Formula, Space group, Theory, Remark, ΔE_f [eV per atom], measured
cubic Mg6In2N, Fm-3m, rev-vdW-DF2, -, -0.3, -
tetragonal NbRu2Mo5, I4/mmm, PET-OMAD-S (machine-learned potential), -, 0.1, -
tetragonal ordered In0.4Al0.6As, I-4m2, WC, doubtful: it includes the strain energy of another functional's geometry, -0.4, -
Hg3SSe2, Cc, PET-MAD-S 1.6 (machine-learned potential), -, -0.2, -
orthorhombic LiPr2S3H, Immm, DFT (PBEsol), -, -1.6, -
monoclinic Ga2Se2S, Cm, r²SCAN+D4, -, -0.7, -
monoclinic ZrTi2TaN4, P2/m, SevenNet-0 (machine-learned potential), -, -1.6, -
orthorhombic Ti3PtB4, Pmmm, PET-OMat-S (machine-learned potential), -, -1.0, -
Ge2SSe3, Cm, rev-vdW-DF2, -, -0.2, -
tetragonal ordered ZnSn0.5Ge0.5N2, I-4, PET-MAD-S 1.6 (machine-learned potential), -, -0.2, -
orthorhombic MnLi5, Cmmm, DFT-LDA, not the ground state; doubtful: it includes the strain energy of another functional's geometry, 0.4, -
tetragonal Ta2Rh2In, I4/mmm, BEEF-vdW, -, -0.4, -
rhombohedral Au2Cu2SnSb, R3m, HSE06 hybrid DFT, -, 0.0, -
Ca4PdPtAu2P4, Imm2, BLYP, doubtful: it includes the strain energy of another functional's geometry, -1.0, -
trigonal In2AlP2As, P-3m1, DFT-LDA, doubtful: it includes the strain energy of another functional's geometry, -0.1, -
antiperovskite Mg3NSb, -, r²SCAN+SOC, -, -0.8, -
orthorhombic BaAgIn2Ge, Imm2, r2SCAN meta-GGA, doubtful: it relaxed to a cell whose proportions differ from the given one's by over 8%, -0.4, -
tetragonal ZrIrRhIn, I-4m2, MACE-MPA-0 (machine-learned potential), -, -0.7, -
trigonal AlPSiS, P3m1, RPA@r²SCAN, -, -0.7, -
Mn2Sb, P4/nmm, DFT (PBEsol), not the ground state, 0.1, formation enthalpy = -7.8 kcal/mol (298 K)
trigonal Nb2SnS3Se3, P3m1, r2SCAN meta-GGA, doubtful: it includes the strain energy of another functional's geometry, -0.8, -
rhombohedral Ge5HfN8, R-3m, r2SCAN meta-GGA, doubtful: two programs disagree under PBEsol, -0.2, -
tetragonal Ti5Cr, P4/mmm, HSE06 hybrid DFT, -, 0.3, -
monoclinic KTlIn2Cl4, P2/m, r2SCAN meta-GGA, -, -1.3, -
trigonal PtPbBiO6, P312, optB88-vdW, -, -1.0, -
wurtzite-derived Mg2SbN3, Cmc21, BLYP, doubtful: it includes the strain energy of another functional's geometry, -0.5, -
YSH, P63/mmc, HSE06 hybrid DFT, -, -1.7, -
Ba2BiTaO6, R-3, r²SCAN+rVV10, -, -2.8, -
Li2Be2PSb, P4mm, WC, -, -0.4, -
rhombohedral AuCoS2, R-3m, RPA@r²SCAN, doubtful: it includes the strain energy of another functional's geometry, -0.4, -
monoclinic ordered La2Al2Se0.5S0.5, C2/m, r2SCAN meta-GGA, -, -1.3, -
orthorhombic ordered AlAs0.8Sb0.2, Imm2, r2SCAN meta-GGA, -, -0.5, -